First-principles data

Task: estimate the r2SCAN result for Si2CN4 in Aea2.
Answer: calculated bandgap energy 4.93 eV

Task: estimate the optB86b-vdW result for Hf2Sn3S10 in P-3m1.
Answer: calculated bandgap energy 1.09 eV

Q: What does HSE06 give for BeBiO3 in R3?
A: The calculated bandgap energy is 2.17 eV.

Q: What does HSE06 give for Pt2AgS3 in P-3m1?
A: The calculated bandgap energy is 1.00 eV.